Calculated properties

Within PBEsol on r2SCAN geometries, Ag diffusing interstitially in tetragonal Ta (P4$_{2}$/mnm, #136) (remark: the same calculation in r2SCAN missed its lab check; a lower path may be missing) is found to have an E$_{saddle}$,max − E$_{sub}$ of 4.63 eV.